{"formula": "NiAs-type MgSe", "sg": "#194", "case": "(0001) plane strained biaxially by +3%", "xc": "DFT-r2SCAN", "lattice constant a [Å]": 3.956, "lattice constant c [Å]": 6.337, "density [g/cm³]": 3.993, "mean distance to the nearest neighbour [Å]": 2.780, "shortest distance from Mg to its first shell of neighbours [Å]": 2.780, "longest distance from Mg to its first shell of neighbours [Å]": 2.780, "experiment": "unstrained MgSe (rock salt, Fm-3m): density 4.21 g/cm³"}
{"formula": "Mg4ZnS2Te3", "sg": "Imm2", "xc": "DFT-r2SCAN", "mean electron mass [electron masses]": 0.23}
{"formula": "MnGaGe", "sg": "P4/nmm", "case": "-2.4% biaxial strain in the (100) plane", "xc": "HISS", "remark": "doubtful", "energy relative to the unstrained cell [meV/atom]": 10.77, "mean in-plane stress, positive in tension [GPa]": -3.488}
{"formula": "hexagonal Mo2SnC", "sg": "#187", "xc": "PET-OMAD-S (machine-learned potential)", "volume [Å³ per atom]": 14}
{"formula": "trigonal Ni2Ga2Al", "sg": "#164", "case": "+1% biaxial strain in (0001), no Poisson relaxation", "xc": "SOGGA", "density of states within about 0.2 eV of the Fermi level [states/eV per atom]": 0.277, "energy relative to the unstrained cell [meV/atom]": 2.581, "mean in-plane stress, positive in tension [GPa]": 3.358}
{"formula": "rhombohedral Mg2Sc2Ag3", "sg": "#166", "xc": "DFT-PBEsol", "bulk modulus [GPa]": 66}
{"formula": "MgLa2InN", "sg": "P4/mmm", "xc": "AM05", "lowest optical phonon at the zone centre (negative if imaginary) [cm⁻¹]": 61.05}
{"formula": "tetragonal Ti2NiH2", "sg": "#139", "xc": "DFT-r2SCAN", "remark": "without LO-TO splitting", "top optical phonon [cm⁻¹]": 1316}
{"formula": "orthorhombic TaGa", "sg": "#63", "xc": "RPA@r²SCAN", "energy of formation [eV per atom]": -0.3}
{"formula": "tetragonal Ba2TlSbO6", "sg": "#87", "case": "under an applied pressure of 12 GPa", "xc": "HSE12s+SOC", "calculated smallest direct gap [eV]": 2.466}
{"formula": "WNi3", "sg": "I4/mmm", "xc": "DFT-PBEsol", "remark": "doubtful", "Drude plasma energy (along c) [eV]": 2.610}
{"formula": "tetragonal CdPtAl5", "sg": "#123", "xc": "DFT (LDA)", "volume [Å³ per atom]": 17}
{"formula": "tetragonal AgSc2In", "sg": "#123", "case": "same cell size and shape as MgSc2In", "xc": "DFT-r2SCAN", "remark": "without LO-TO splitting", "top optical phonon [cm⁻¹]": 217}
{"formula": "tetragonal Ni5BiTe2", "sg": "#139", "xc": "HISS", "density of states within about 0.2 eV of the Fermi level [states/eV per atom]": 0.350}
{"formula": "monoclinic Mg6NbV2Pb3", "sg": "#12", "case": "same cell size and shape as Mg6Ti2NbPb3", "xc": "r²SCAN+rVV10", "density of states within about 0.4 eV of the Fermi level [states/eV per atom]": 0.397, "spin polarisation near the Fermi level [%]": 4.83, "largest spin moment on one atom [μB]": 2.725}
{"formula": "trigonal MgPb3Sn2S6", "sg": "#156", "xc": "PET-OMAD-S (machine-learned potential)", "volume [Å³ per atom]": 24}
{"formula": "beta-Sn", "sg": "I41/amd", "case": "+1.5% uniaxial strain along [110]", "xc": "GFN1-xTB (tight binding)", "energy relative to the unstrained cell [meV/atom]": 1.230, "uniaxial stress, positive in tension [GPa]": 1.134}
{"formula": "hexagonal PtIr2Cu3", "sg": "#187", "case": "+2.25% biaxial strain in (0001), no Poisson relaxation", "xc": "DFT-r2SCAN", "mean distance to the nearest neighbour [Å]": 2.662, "shortest distance from Pt to its first shell of neighbours [Å]": 2.699, "longest distance from Pt to its first shell of neighbours [Å]": 2.734}
{"formula": "orthorhombic K2PtSe2", "sg": "#71", "xc": "DFT-PBEsol", "volume [Å³ per atom]": 26}
{"formula": "PbTiF6", "sg": "Fm-3m", "case": "+1.5% uniaxial strain along [001]", "xc": "HISS", "calculated smallest direct gap [eV]": 6.082}
{"formula": "hexagonal Ba3Sr3B2P2O6", "sg": "#187", "xc": "HISS", "calculated band gap [eV]": 3.0}
{"formula": "Ba2ZrPtO6", "sg": "Fm-3m", "xc": "DFT-PBEsol", "volume [Å³ per atom]": 14}
{"formula": "triclinic ZnInAlSe3Te", "sg": "#1", "xc": "WC", "calculated smallest direct gap [eV]": 1.190}
{"formula": "cubic CaPdAg4", "sg": "#216", "case": "(111) plane strained biaxially by -1%", "xc": "DFT-r2SCAN", "lowest optical phonon at the zone centre (negative if imaginary) [cm⁻¹]": 31.46}
{"formula": "monoclinic Sb4O2S2TeSe", "sg": "#8", "case": "+2% uniaxial strain parallel to [010]", "xc": "DD-RSH-CAM", "calculated band gap [eV]": 1.4}
{"formula": "rhombohedral KIrS2", "sg": "#160", "case": "uniaxial ε_[0001] = +3%, ε⊥ = 0", "xc": "DFT-HSE06", "calculated smallest direct gap [eV]": 2.407, "energy relative to the unstrained cell [meV/atom]": 5.482, "uniaxial stress, positive in tension [GPa]": 2.840}
{"formula": "monoclinic Sr2ZnCd3Sn2Si2", "sg": "#5", "case": "same cell size and shape as Sr2ZnCd3Ge2Si2", "xc": "DFT-PBEsol", "density of states within about 0.2 eV of the Fermi level [states/eV per atom]": 0.244}
{"formula": "Sr2CaMgO4", "sg": "I-4m2", "xc": "DFT-PBEsol", "mean electron mass [electron masses]": 0.34}
{"formula": "tetragonal InGa2AlSb4", "sg": "#121", "xc": "SevenNet-0 (machine-learned potential)", "shear modulus (Hill average) [GPa]": 14.45, "Young's modulus (Hill average) [GPa]": 38.76, "elastic constant C11 [GPa]": 56.05, "elastic constant C12 [GPa]": 32.40, "elastic constant C13 [GPa]": 32.96, "elastic constant C33 [GPa]": 57.26}
{"formula": "tetragonal Fr2K2OCl2", "sg": "#139", "xc": "DFT-r2SCAN", "remark": "doubtful", "hole mass (harmonic mean over directions) [m_e]": 1.777}
{"formula": "orthorhombic Ga3SbNAs3", "sg": "#25", "xc": "r²SCAN+SOC", "energy of formation [eV per atom]": 0.0}
{"formula": "tetragonal Ti3CuAl2", "sg": "#123", "xc": "MACE-MPA-0 (machine-learned potential)", "energy of formation [eV per atom]": -0.3}